First-principles data

Q: What does DFT (r2SCAN) give for Ag3PtCu2Al2 [Fmmm] (remark: doubtful: the cell and its end members may not have kept one structure)?
A: The formation energy referenced to the P4/mmm phases of Pt2CuAl and Ag2CuAl is 12.13 meV/atom.